Computed values

* Al1 As2 B3 P2 in #35: DFT-HSE06 lowest optical-branch frequency at the BZ center (negative for an imaginary mode) 158.0 cm-1
* As1 C1 Ti2 in #160: DFT-PBEsol direction-averaged ρλ 10.17 10⁻¹⁶ Ω m², in-plane ρλ product 11.13 10⁻¹⁶ Ω m², c-axis resistivity scaling figure of merit (ρ_0λ) 8.671 10⁻¹⁶ Ω m², Hill-averaged Poisson ratio 0.307, isotropic aggregate V_P 6.925 km s⁻¹, polycrystalline transverse sound velocity 3.658 km s⁻¹
* O1 Ti1 Y1 in #129: DFT-HSE06 (remark: without LO-TO splitting) ω_max(Γ) 352 cm-1
* ZrPd2Au in I4/mmm: MACE-MPA-0 (machine-learned potential) bulk modulus B 180 GPa
* Ge1 Re1 in #198: DFT-PBEsol heat of formation 0.08 eV atom⁻¹
* In1 Lu1 Sc1 Zn1 in #139, +3% biaxial strain in the (110) plane, other dimensions held: DFT-PBEsol lowest optical-branch frequency at the BZ center (negative for an imaginary mode) 62.00 cm-1
* Sn2PbSi5 in P-42m, -2.25% uniaxial strain along [001]: DFT-r2SCAN volume 25.6 Å³ per atom
* Rh1 Te2 Ti6 in #189: SCAN average DOS within approximately ±0.2 eV of the Fermi level 0.780 states/eV per atom
* In1 K1 O2 in #194, +2% biaxial strain in the (11-20) plane: r²SCAN+D4 lowest optical-branch frequency at the BZ center (negative for an imaginary mode) 49.79 cm-1, direction-averaged optical dielectric constant 3.602, n_∞ (orientational average) 1.898
* Al1 Cu1 Ir1 Ni1 in #216, on the lattice of IrPtCuAl: DFT-HSE06 calculated VBM–CBM gap 0.00 eV
* Au1 Zn5 in #189, -1% biaxial strain in the (0001) plane: r²SCAN+rVV10 average DOS within approximately ±0.2 eV of the Fermi level 0.172 states/eV per atom, strain-induced change in total energy 2.099 meV atom⁻¹, average of the two in-plane principal stresses (tension taken as positive) -2.159 GPa
* Al1 In1 O6 Sc2 in #14: DFT-PBEsol lowest optical-branch frequency at the BZ center (negative for an imaginary mode) 88.26 cm-1, direction-averaged optical dielectric constant 4.726, n_∞ (orientational average) 2.174
* Mg1 S2 Te2 Zn3 in #160: DFT-HSE06 calculated minimum direct band gap 1.415 eV
* Ca2 O6 Ru1 Sc1 in #225: HSEsol (remark: not the ground state) lowest optical-branch frequency at the BZ center (negative for an imaginary mode) -224.6 cm-1
* Pt3 Si3 Ti2 Zr1 in #156, -2% biaxial strain in the (0001) plane: DFT-r2SCAN volume 17.1 Å³ per atom
* Mg2ZnCdSe4 in Cm: r²SCAN+D3(BJ)-ATM (remark: doubtful: it includes the strain energy of another functional's geometry) MgCdSe2–MgZnSe2 mixing energy (Cm endmembers as reference) 6.410 meV atom⁻¹
* As2 Cu1 O4 in #130: PBEsol+DMFT (remark: not the ground state) largest lasting magnetic moment of any d shell in the paramagnetic regime 0.823 Bohr magnetons, largest instantaneous d-shell magnetic moment 0.934 Bohr magnetons
* Hg1 Zr5 in #123: DFT-r2SCAN calculated VBM–CBM gap 0.00 eV
* Ag2 As1 Nb1 O6 in #2: TASK (remark: doubtful) electron effective mass 1.07 m₀
* Pt3Se4Te2 in P3m1: rVV10 volume 23.2 Å³ per atom
* Pt3 Rh1 in #123: DFT-HSE06 average DOS within approximately ±0.2 eV of the Fermi level 1.163 states/eV per atom
* C4 Hf1 Sn2 Ti1 in #156, -2% biaxial strain in the (11-20) plane: TASK calculated minimum direct band gap 1.859 eV
* Al4 Mg1 Sr1 in #191, -1% uniaxial strain along [11-20]: DFT-HSE06 calculated VBM–CBM gap 0.00 eV
* Ge3 S3 Se1 Sn3 Te2 in #8: DFT-r2SCAN theoretical density 5.272 g cm⁻³, mean NN distance 2.650 Å, lattice constant a 7.057 Å, b-axis length 12.25 Å, c lattice constant 7.693 Å, angle between the a and c axes of the conventional cell 107.9 deg
* Mg1 S2 Se1 Te1 Zn3 in #6: DFT-PBEsol heat of formation -0.74 eV atom⁻¹
* Al1 O6 Sr2 V1 in #225: DFT-PBEsol heat of formation -2.98 eV atom⁻¹
* Al2 Mo3 W3 in #155: rev-vdW-DF2 heat of formation -0.13 eV atom⁻¹
* Pb2 Pt1 Rh1 Ti2 in #187: DFT-HSE06 volume 18.0 Å³ per atom
* FeCo2PdN in P4/mmm, +3.38% shear strain between [110] and [001]: LDA+SOC net spin moment 1.16 μB per atom
* cubic SrTiO3 in Pm-3m, +2.25% shear strain between [110] and [001]: DFT-r2SCAN strain-induced change in total energy 2.309 meV atom⁻¹, stress in shear 2.750 GPa
* Ba10SbP7 in C2: DFT-r2SCAN (remark: doubtful) direction-averaged optical dielectric constant 8.383, n_∞ (orientational average) 2.895
* Ba1 Co2 Sn2 in #139, on the lattice of BaIr2Sn2: DFT-HSE06 (remark: doubtful: the run may have ended in a false, metastable or unconverged electronic or spin state) net spin moment 0.92 μB per atom